## C$_{8}$H$_{4}$O$_{8}$Pb$_{2}$ (space group P$\bar{1}$)
r²SCAN+rVV10 results
Pb 6s electron count per atom (filled states): 1.9
occupied Pb 6s band centre relative to the VBM: -5.19 eV
Pb 6p electron count per atom (filled states): 0.9
occupied Pb 6p band centre relative to the VBM: -3.70 eV
H 1s electron count per atom (filled states): 0.7
occupied H 1s band centre relative to the VBM: -5.29 eV

## Na2In2SnSe6 (space group C2/m)
r²SCAN+rVV10 results
Se 4p electron count per atom (filled states): 4.7
occupied Se 4p band centre relative to the VBM: -1.82 eV

## SrCl$_{2}$·2H$_{2}$O (space group C2/c)
r²SCAN+rVV10 results
O 2p electron count per atom (filled states): 5.0
occupied O 2p band centre relative to the VBM: -4.06 eV
H 1s electron count per atom (filled states): 0.4
occupied H 1s band centre relative to the VBM: -6.73 eV
Cl 3p electron count per atom (filled states): 5.7
occupied Cl 3p band centre relative to the VBM: -0.92 eV

## Au1 Na2 Sb2 (space group C2/m)
r²SCAN+rVV10 results
Au 5d electron count per atom (filled states): 9.7
normalized first moment of the occupied Au 5d projected density of states about E$_{F}$: -4.69 eV
Sb 5s electron count per atom (filled states): 1.7
normalized first moment of the occupied Sb 5s projected density of states about E$_{F}$: -9.31 eV
Sb 5p electron count per atom (filled states): 3.9
normalized first moment of the occupied Sb 5p projected density of states about E$_{F}$: -2.65 eV

## Fe1 Ga3 Ge2 Zr3 (space group P$\bar{6}$2m)
r2SCAN meta-GGA results
Zr 4d electron count per atom (filled states): 3.2
normalized first moment of the occupied Zr 4d projected density of states about E$_{F}$: -2.68 eV
Fe 3d electron count per atom (filled states): 6.9
normalized first moment of the occupied Fe 3d projected density of states about E$_{F}$: -2.09 eV
Ga 4s electron count per atom (filled states): 1.0
normalized first moment of the occupied Ga 4s projected density of states about E$_{F}$: -7.58 eV

## Cr2 Ga1 Na3 S6 (space group C2/m)
r2SCAN meta-GGA results
Ga 4s electron count per atom (filled states): 1.0
occupied Ga 4s band centre relative to the VBM: -6.88 eV
Ga 4p electron count per atom (filled states): 1.7
Cr 3d electron count per atom (filled states): 4.6
occupied Cr 3d band centre relative to the VBM: -1.72 eV
S 3p electron count per atom (filled states): 4.9

## AgPd2Te4 (space group Fd-3m)
r²SCAN+rVV10 results
Te 5p electron count per atom (filled states): 4.2
normalized first moment of the occupied Te 5p projected density of states about E$_{F}$: -3.38 eV

## Sc1 Se3 Sn1 (space group Cmc2$_{1}$)
r²SCAN+rVV10 results
Sc 3d electron count per atom (filled states): 1.6
Sn 5s electron count per atom (filled states): 1.5
normalized first moment of the occupied Sn 5s projected density of states about E$_{F}$: -6.87 eV
Sn 5p electron count per atom (filled states): 2.0
Se 4p electron count per atom (filled states): 4.6
normalized first moment of the occupied Se 4p projected density of states about E$_{F}$: -2.94 eV

## CsLiZn2Br6 (space group C2/c)
r²SCAN+rVV10 results
Cs 5p electron count per atom (filled states): 6.0
occupied Cs 5p band centre relative to the VBM: -6.36 eV
Zn 3d electron count per atom (filled states): 10
occupied Zn 3d band centre relative to the VBM: -5.42 eV
Br 4p electron count per atom (filled states): 5.7
occupied Br 4p band centre relative to the VBM: -1.27 eV

## Ni1 Rh1 Y4 (space group C2/c)
r2SCAN meta-GGA results
Y 4d electron count per atom (filled states): 2.0
normalized first moment of the occupied Y 4d projected density of states about E$_{F}$: -1.75 eV
Ni 3d electron count per atom (filled states): 8.9
normalized first moment of the occupied Ni 3d projected density of states about E$_{F}$: -2.06 eV
Rh 4d electron count per atom (filled states): 8.4
normalized first moment of the occupied Rh 4d projected density of states about E$_{F}$: -2.70 eV

## monoclinic Ba$_{2}$BiSbO$_{6}$
r2SCAN meta-GGA results
Ba 5p electron count per atom (filled states): 5.9
occupied Ba 5p band centre relative to the VBM: -11.71 eV
Bi 6s electron count per atom (filled states): 1.7
occupied Bi 6s band centre relative to the VBM: -8.17 eV
Bi 6p electron count per atom (filled states): 1.3
occupied Bi 6p band centre relative to the VBM: -4.72 eV

## KCr4O8 (space group I4/m)
r²SCAN+U results
K 3p electron count per atom (filled states): 6.0
normalized first moment of the occupied K 3p projected density of states about E$_{F}$: -13.09 eV
Cr 3d electron count per atom (filled states): 4.0
normalized first moment of the occupied Cr 3d projected density of states about E$_{F}$: -3.39 eV
O 2p electron count per atom (filled states): 4.9
normalized first moment of the occupied O 2p projected density of states about E$_{F}$: -3.98 eV

## C6H8Cl2F3N3 (space group Cmcm)
r²SCAN+rVV10 results
Cl 3p electron count per atom (filled states): 5.7
occupied Cl 3p band centre relative to the VBM: -2.31 eV
F 2p electron count per atom (filled states): 5.0
occupied F 2p band centre relative to the VBM: -7.23 eV

## Sc6PdSi2 (space group P-62m)
r2SCAN meta-GGA results
Sc 3d electron count per atom (filled states): 1.8
normalized first moment of the occupied Sc 3d projected density of states about E$_{F}$: -1.46 eV
Pd 4d electron count per atom (filled states): 9.2
normalized first moment of the occupied Pd 4d projected density of states about E$_{F}$: -3.83 eV
Si 3p electron count per atom (filled states): 3.5
normalized first moment of the occupied Si 3p projected density of states about E$_{F}$: -2.22 eV

## Cs3RbMo2O8 (space group P-3m1)
r2SCAN meta-GGA results
O 2p electron count per atom (filled states): 4.9
occupied O 2p band centre relative to the VBM: -1.16 eV

## (ClO2)SbF6 (space group P2/c)
r²SCAN+rVV10 results
O 2p electron count per atom (filled states): 4.3
occupied O 2p band centre relative to the VBM: -3.03 eV
F 2p electron count per atom (filled states): 5.6
occupied F 2p band centre relative to the VBM: -1.27 eV

## Na2 Rb1 Si17 (space group Fd$\bar{3}$m)
r2SCAN meta-GGA results
Rb 4p electron count per atom (filled states): 6.0
normalized first moment of the occupied Rb 4p projected density of states about E$_{F}$: -13.01 eV
Si 3p electron count per atom (filled states): 2.9
normalized first moment of the occupied Si 3p projected density of states about E$_{F}$: -4.52 eV

## TlPd2F8 (space group C2/c)
r2SCAN meta-GGA results
Tl 6s electron count per atom (filled states): 0.7
normalized first moment of the occupied Tl 6s projected density of states about E$_{F}$: -6.93 eV
Tl 6p electron count per atom (filled states): 0.5
normalized first moment of the occupied Tl 6p projected density of states about E$_{F}$: -5.09 eV
Pd 4d electron count per atom (filled states): 8.1
normalized first moment of the occupied Pd 4d projected density of states about E$_{F}$: -3.21 eV

## Ag2 La1 Zn1 (space group Fm$\bar{3}$m)
r2SCAN meta-GGA results
La 5d electron count per atom (filled states): 2.8
normalized first moment of the occupied La 5d projected density of states about E$_{F}$: -2.03 eV
La 4f electron count per atom (filled states): 0.2
normalized first moment of the occupied La 4f projected density of states about E$_{F}$: -2.46 eV
Ag 4d electron count per atom (filled states): 9.7
normalized first moment of the occupied Ag 4d projected density of states about E$_{F}$: -5.00 eV

## Cu5 Ge2 S7 (space group Cc)
r2SCAN meta-GGA results
Cu 3d electron count per atom (filled states): 9.7
normalized first moment of the occupied Cu 3d projected density of states about E$_{F}$: -2.08 eV
Ge 4s electron count per atom (filled states): 1.3
normalized first moment of the occupied Ge 4s projected density of states about E$_{F}$: -10.62 eV
Ge 4p electron count per atom (filled states): 2.2
S 3p electron count per atom (filled states): 4.7

## Ba7 O2 Tl3 (space group Cmmm)
r2SCAN meta-GGA results
O 2p electron count per atom (filled states): 5.3
normalized first moment of the occupied O 2p projected density of states about E$_{F}$: -3.77 eV

## MgRhPuO6 (space group P-31c)
r²SCAN+U results
O 2p electron count per atom (filled states): 4.7
occupied O 2p band centre relative to the VBM: -3.49 eV

## Ca2 Cu3 Rh1 (space group R$\bar{3}$m)
r2SCAN meta-GGA results
Rh 4d electron count per atom (filled states): 8.9
normalized first moment of the occupied Rh 4d projected density of states about E$_{F}$: -2.10 eV
Cu 3d electron count per atom (filled states): 9.8
normalized first moment of the occupied Cu 3d projected density of states about E$_{F}$: -3.10 eV

## Br1 Sb1 Sr1 Zn1 (space group R$\bar{3}$m)
r²SCAN+rVV10 results
Zn 3d electron count per atom (filled states): 10
occupied Zn 3d band centre relative to the VBM: -7.36 eV
Sb 5s electron count per atom (filled states): 1.8
occupied Sb 5s band centre relative to the VBM: -9.33 eV
Sb 5p electron count per atom (filled states): 4.8
occupied Sb 5p band centre relative to the VBM: -2.35 eV

## Bi1 Ca1 Mg2 P1 (space group P3m1)
r²SCAN+rVV10 results
Bi 6s electron count per atom (filled states): 1.8
occupied Bi 6s band centre relative to the VBM: -10.70 eV
Bi 6p electron count per atom (filled states): 5.0
occupied Bi 6p band centre relative to the VBM: -2.05 eV
P 3p electron count per atom (filled states): 5.0
occupied P 3p band centre relative to the VBM: -2.77 eV

## Co1 Ga1 Rh1 Sc1 (space group F$\bar{4}$3m)
r2SCAN meta-GGA results
Ga 4s electron count per atom (filled states): 1.2
normalized first moment of the occupied Ga 4s projected density of states about E$_{F}$: -7.17 eV
Ga 4p electron count per atom (filled states): 2.5
normalized first moment of the occupied Ga 4p projected density of states about E$_{F}$: -3.21 eV

## Hf2 Ir3 Si1 (space group R$\bar{3}$m)
r2SCAN meta-GGA results
Hf 5d electron count per atom (filled states): 3.0
normalized first moment of the occupied Hf 5d projected density of states about E$_{F}$: -3.14 eV
Ir 5d electron count per atom (filled states): 8.0
normalized first moment of the occupied Ir 5d projected density of states about E$_{F}$: -3.64 eV
Si 3p electron count per atom (filled states): 2.8
normalized first moment of the occupied Si 3p projected density of states about E$_{F}$: -5.04 eV

## Ir6 Mg1 Zr5 (space group Immm)
r2SCAN meta-GGA results
Zr 4d electron count per atom (filled states): 3.0
normalized first moment of the occupied Zr 4d projected density of states about E$_{F}$: -3.38 eV
Ir 5d electron count per atom (filled states): 8.0
normalized first moment of the occupied Ir 5d projected density of states about E$_{F}$: -3.36 eV

## Pr6N3S4Cl (space group Pnma)
r2SCAN meta-GGA results
Pr 5d electron count per atom (filled states): 1.7
occupied Pr 5d band centre relative to the VBM: -2.41 eV
N 2p electron count per atom (filled states): 4.0
occupied N 2p band centre relative to the VBM: -1.09 eV
S 3p electron count per atom (filled states): 4.7
occupied S 3p band centre relative to the VBM: -2.03 eV

## As1 F1 S1 (space group P2$_{1}$/m)
r²SCAN+rVV10 results
F 2p electron count per atom (filled states): 5.5
occupied F 2p band centre relative to the VBM: -4.77 eV

## Ti4Ir3Cu (space group Fmmm)
r2SCAN meta-GGA results
Ti 3d electron count per atom (filled states): 2.9
normalized first moment of the occupied Ti 3d projected density of states about E$_{F}$: -2.71 eV
Ir 5d electron count per atom (filled states): 8.0
normalized first moment of the occupied Ir 5d projected density of states about E$_{F}$: -3.83 eV
Cu 3d electron count per atom (filled states): 9.7
normalized first moment of the occupied Cu 3d projected density of states about E$_{F}$: -3.50 eV

## ordered Ba$_{0.5}$Ca$_{0.5}$Zn (space group Pmc2$_{1}$)
r2SCAN meta-GGA results
Ba 5p electron count per atom (filled states): 6.0
normalized first moment of the occupied Ba 5p projected density of states about E$_{F}$: -14.25 eV
Zn 3d electron count per atom (filled states): 10
normalized first moment of the occupied Zn 3d projected density of states about E$_{F}$: -7.37 eV